PBEsol run on NaCl-type radium oxide, La_Ra defect, 1 out of 16 (remark: doubtful: the moment doesn't fit the electron count, so bands are partly filled on this k-mesh) finished: net spin magnetization integrated over the cell = 0.776 μ_B, highest spin moment of any atom = 0.023 μ_B
MS-B86bl run on CaIn2Ir4Sn4, film, in (001) orientation,, ca. 14 Å thick, in the ordered crystal's own setting finished: calculated energy gap = 0.00 eV
r²SCAN run on Be3Zn3SeTe5 (P3m1, trigonal) finished: a-axis length = 4.100 Å, lattice parameter c = 20.32 Å
LDA run on MoCu (P4/mmm), W substituting for Mo, 1 in 16 (remark: doubtful: it includes the strain energy of another functional's geometry) finished: substitutional energy = 0.24 eV
rigid-ion Morse (force field) run on pseudobrookite Sc2TiO5 finished: bulk modulus B = 177 GPa
r²SCAN run on Y2IrSi2 (C2/m, monoclinic), Ag_Ir defect, 1 out of 6 finished: DOS within ~0.4 eV of EF = 0.559 states/eV per atom
PBEsol run on La3Au2As4, (010) film, about 8 Å thick (on the ordered crystal's own axes), with Sb for the outermost As finished: mean distance to the closest neighbouring atom = 2.702 Å, thickness between the outermost atoms = 7.322 Å, distance from a substituent to the closest unsubstituted atom of the slab = 2.713 Å
r²SCAN run on Mn2AuS4 (Fd-3m), neutral Au-on-S antisite, 28-atom cell, from the pure elements (remark: doubtful) finished: energy of formation = 1.34 eV